Formula, Space group, System, Theory, Remark, Result
α-BaHf(PO4)2 (101) surface, -, "outermost layer O, subsurface O and 2 O", r2SCAN, -, computed energy gap at the surface 4.82 eV
In6Se7, No. 11, "F_Se defect, Wyckoff site 2e at 0.16, 0.25, 0.49, growth conditions giving the lowest defect formation energy", r2SCAN+rVV10 with HSE06 band edges, -, "E_f(q = +1, EF = E_VBM) 0.35 eV; E_f(q = 0, EF = E_VBM) 0.66 eV"
BaPdSi, P213, "(111) surface, ending in Pd over 3 Si", r2SCAN, -, work function Φ 3.7 eV
α-quartz GeO2, -, "interstitial Mn diffusion, q = +2, unpaired electrons: 5", r2SCAN, -, migration energy (Em) parallel to [0 0 1] 0.13 eV; upper-bound estimate of the three-dimensional migration energy barrier 1.60 eV
wurtz-stannite AgCd2GaSe4 (110) surface, No. 31, "outermost layer Ag, subsurface Se, from the bulk band edges", r2SCAN+rVV10, -, conduction band minimum below the vacuum level 4.8 eV
ZnSe, -, H_i-V_Zn associate, HSE06, the host may rearrange around v_Zn–H_i(+1); shallow levels aren't counted, highest stable q 1 e
Sr4Nb2O9, No. 176, "V_Sr defect, 4f position, fractional coordinates 1/3, 2/3, 0.14, growth conditions that best promote this defect", r2SCAN with HSE06 band edges, further charges may be stable, "E_f(q = +2, EF = E_VBM) 1.95 eV; E_f(q = 0, EF = E_VBM) 3.42 eV; E_f(q = -1, EF = E_VBM) 4.58 eV; E_f(q = -2, EF = E_VBM) 6.34 eV"
MgCd3O4, No. 215, Mg_i defect, HSE06, further charges may be stable, trap level Et − Ev (+/2+) 1.71 eV; trap depth Ec − Et (+/2+) 0.12 eV; trap level Et − Ev (0/+) 1.80 eV; trap depth Ec − Et (0/+) 0.03 eV
In8As7P, No. 216, "P_In defect, on the 16e position, fractional coordinates 0.13, 0.13, 0.13", HSE06, further charges may be stable, trap level Et − Ev (+/2+) 0.52 eV; trap depth Ec − Et (+/2+) 0.01 eV; trap level Et − Ev (0/+) 0.53 eV; trap depth Ec − Et (0/+) 0.00 eV
Ti1.5V1.5B4, No. 71, substitutionally disordered alloy, r2SCAN, -, atomic volume 9 A^3/atom
CaMgSi2O6, No. 15, Mn_Mg defect, r2SCAN with HSE06 band edges, "further charges may be stable; Its formation energy is below zero at every Fermi level, so either the crystal takes up this defect in bulk, or a competing phase that would limit it isn't listed", "zero-phonon line for electron capture in charge state +1 3.98 eV; relaxation energy E_rel (electron capture, initial charge +1) 1.44 eV; average vibrational quantum for electron capture by a centre of charge +1 77 meV; S (Huang–Rhys, lower bound) for e⁻ capture at q = +1 18.6; configuration-coordinate crossing-point barrier for electron capture by the +1 charge state 1.12 eV; PL peak position for radiative electron capture by the +1 charge state 2.54 eV"
Y3GaS6, No. 36, -, r2SCAN with HSE06 band edges, -, p-type pinning energy E_pin(p) − E_VBM 0.42 eV; n-type doping limit below the CBM 0.36 eV